Compound, System, Functional, Remark, Transition level above valence band of monoclinic HfO2 (+1/-1) [eV]
an O vacancy with added H near the interface of monoclinic HfO2(001) on amorphous SiO2, 2.5 Å into the monoclinic HfO2 from interface 1, HSE06, one site in one model; a nearby site is lower; a lower state of another sort isn't counted; includes a wider rearrangement of the stack; this method missed its lab check, 4.54